First-principles data

Within r²SCAN, a Ga atom (bonded to 4 O; 3.84 Å from the defect) at an O vacancy (charge +2; the missing O was bonded to 2 Ga and 1 Zn; nearest metals Zn at 1.9 Å, Ga at 2.1 Å, Ga at 2.7 Å, In at 3.6 Å and Ga at 3.8 Å) in amorphous InGaZnO4 (remark: such values missed their lab check; a learned potential made the glass; includes a lasting rearrangement of the glass) is found to have a quadrupole coupling C_Q of ⁷¹Ga of 12.9 MHz and a field-gradient asymmetry η of 0.18.